Computed values

LiLa2AuO2Se2 [P-4m2] | LDA | lowest optical phonon at the zone centre (negative if imaginary) 37.66 cm⁻¹
ZrTiTe4Br4 [C2] | rev-vdW-DF2 | energy of formation -1.04 eV per atom
LaMnCoP2 [I-4m2] | PBEsol | lowest optical phonon at the zone centre (negative if imaginary) 129.7 cm⁻¹
Cu2SiSe3 [Imm2] | PBEsol | energy of formation -0.27 eV per atom